DFT results

r2SCAN meta-GGA predicts that BaYAgTe3 [Cmcm] (remark: without LO-TO splitting) has a highest optical phonon frequency at Γ of 161 cm^-1. r2SCAN+D3(BJ) gives TiPt3S8 [P-3m1] (remark: without LO-TO splitting) a highest optical phonon frequency at Γ of 366 cm^-1. r2SCAN meta-GGA predicts that Rb3NbSeTe3 [R3m] (+2.4% (0001) biaxial strain, out-of-plane dimension fixed) (remark: without LO-TO splitting) has a highest optical phonon frequency at Γ of 316 cm^-1. HISS gives ZrCoNiSi2 [I-4m2] (remark: without LO-TO splitting) a highest optical phonon frequency at Γ of 494 cm^-1. GGA-PBEsol gives YMn2Ga2C [P4/mmm] (remark: without LO-TO splitting) a highest optical phonon frequency at Γ of 609 cm^-1. GGA-PBEsol gives PdCuGa4 [P4/mmm] (remark: without LO-TO splitting) a highest optical phonon frequency at Γ of 219 cm^-1. GGA-PBEsol predicts that ScZr3 [P4/mmm] (on the lattice of YZr3) (remark: without LO-TO splitting) has a highest optical phonon frequency at Γ of 154 cm^-1. SevenNet-l3i5 (machine-learned potential) gives TiAu2Ga [P63/mmc] (remark: without LO-TO splitting) a highest optical phonon frequency at Γ of 189 cm^-1.